Formula  Symmetry  Theory  Result  lab value
SrMgBiH  P4/nmm  r2SCAN  integrated intensity of the strongest infrared band 3186 km/mol per formula unit; ΣI_IR/V (all modes) 70.44 km/mol per Å³; fraction of the total IR intensity in the strongest line 47 %; highest Γ-point phonon frequency without LO–TO splitting 786 cm-1  -
LaMn  Pm3̄m  r2SCAN  bulk modulus 39 GPa  -
HgBe₃F₆  Cm  r2SCAN+rVV10  formation energy per atom -3.12 eV atom⁻¹  -
silver orthoarsenate  P4̄3n  r2SCAN  density ρ 6.63 g/cm³; formation energy with respect to competing phases 9 meV per atom; atomisation energy per atom 3.58 eV atom⁻¹  density 6.657 g/cm³ (298 K)
Y₄CoAl₃W₄O₂₄  P1  r2SCAN+rVV10  bulk modulus 197 GPa  -
lanthanum(III) tungstate  C2/c  r2SCAN  computed E_gap 4.28 eV  -
Se2S  C2  HSE06  computed minimum direct band gap 2.25 eV  -
PrNdW₂N₆  P2₁/m  r2SCANh  high-frequency dielectric constant 6.24; lowest zone-centre optical mode frequency 26 cm-1; max. Gamma-point phonon frequency (incl. LO/TO splitting) 1005 cm-1  -